With revPBE, we obtain for VMoS2Se2 (space group #187) a mean density of states in a window of roughly ±0.4 eV centred on EF of 0.193 states/eV per atom, an electron spin polarization in an energy window around EF of -15.17 % and a maximum local spin moment of 0.982 μB.

With LAK, we obtain for Ag2CuNiAu4Sn4 (space group C2/m) (remark: doubtful: it includes the strain energy of another functional's geometry) an energy relative to the composition-weighted average of AgCuAu2Sn2 and AgNiAu2Sn2 in their Cmcm forms of 2.977 meV per atom.

Calculations on Zr at the Al position (Zr_Al) (site 2 of 3) in Al3InO6 (space group #146) (sublattice concentration 1/12) with PBEsol yield a calculated largest energy gap near the Fermi level of 3.255 eV and a calculated E_LUMO − E_HOMO of 0.000 eV.

Calculations on a (001) film of W2Ta (thickness ≈ 14 Å, indexed as {110} in the underlying cubic cell) with PBEsol yield a work function Φ of 4.89 eV.

With LDA, we obtain for a (001) film of copper (thickness t ≈ 14 Å) (remark: doubtful) a mean density of states in a window of roughly ±0.2 eV centred on EF of 0.316 states/eV per atom.

As measured, TiO2 (P42/mnm) has a smallest direct gap of 3.2 eV (rutile). With PBE+U, we obtain for rutile TiO2 (space group P42/mnm) a calculated minimum direct energy gap of 2.253 eV.

Calculations on the (010) MgCaC4 surface (space group #8) (film 5.5 angstroms in thickness) with HSE06@PBE yield a calculated electronic band gap of 3.68 eV.

Calculations on a neutral Hg interstitial in Hg2ZnS3 (space group P3m1) (24-atom cell) with PBE yield a max. displacement of host atoms of 1.575 Å.